{"compound": "marcasite FeTe2", "space_group": "Pnnm", "system": "-3% uniaxial strain along [010]", "expt.": "FeTe2 (ε, oP6, Pnnm): a = 5.26 Å (on the paper's own axes); unstrained FeTe2 (Pnnm): density = 8.094 g/cm³ (300 K)", "method": "PBE", "lattice parameter along the a axis [Å]": 5.296, "unit cell dimension b [Å]": 6.070, "lattice parameter c [Å]": 3.907, "ρ [g/cm^3]": 8.226, "average nearest-neighbor distance [Å]": 2.512, "minimum distance from Te to its nearest neighbors [Å]": 2.512}
{"compound": "MoN4Nb2Ti", "space_group": "P3m1", "method": "r2SCAN", "lattice parameter along the a axis [Å]": 2.907, "lattice parameter c [Å]": 11.33, "ρ [g/cm^3]": 7.722, "average nearest-neighbor distance [Å]": 2.178, "minimum distance from Ti to its nearest neighbors [Å]": 2.152, "distance from Ti to its farthest first-shell neighbor [Å]": 2.168}
{"compound": "cobalt(II) oxide", "space_group": "R3m", "system": "under biaxial strain of -1% in the (0001) plane", "expt.": "unstrained CoO (fcc, Fm-3m): density = 6.45 g/cm³", "method": "PBEsol", "lattice parameter along the a axis [Å]": 3.108, "lattice parameter c [Å]": 7.514, "ρ [g/cm^3]": 5.940, "average nearest-neighbor distance [Å]": 1.858, "minimum distance from Co to its nearest neighbors [Å]": 1.858, "distance from Co to its farthest first-shell neighbor [Å]": 1.907}
{"compound": "magnesium titanate", "space_group": "P4mm", "system": "at a pressure of 10 GPa", "expt.": "MgTiO3 (hexagonal, R-3) at ambient pressure: density = 3.85 g/cm³ (298 K)", "method": "r2SCAN", "lattice parameter along the a axis [Å]": 3.660, "lattice parameter c [Å]": 4.156, "ρ [g/cm^3]": 3.585, "average nearest-neighbor distance [Å]": 1.865, "minimum distance from Mg to its nearest neighbors [Å]": 2.050, "distance from Mg to its farthest first-shell neighbor [Å]": 2.050}